Calculated properties

We ran a mean-field microkinetic model on optB88-vdW//rev-vdW-DF2 (worse than guessing on published processes) on MeCpRh(CHD)/HCOOH thermal ALD of Rh on Rh(100) (doses: 10 Pa for 2 s then 100 Pa for 10 s, with 5 s purges, chd: 1,3-cyclohexadiene) (remark: this model missed its lab check; the model has no sink for the precursor's carbon, so any that stays limits growth; no growth of Rh, with solid C favoured; that may be false, as this functional puts deposition too far uphill) and found that its net Rh loading per cycle at T = 100 °C is 0.00 atoms/nm², its net Rh loading per cycle at T = 200 °C is 0.00 atoms/nm² and its net Rh loading per cycle at T = 300 °C is 0.020 atoms/nm².